Computed values

## PtTl6Se2 in R-3
r2SCAN+rVV10 results
average volume per atom: 29.1 Å3/atom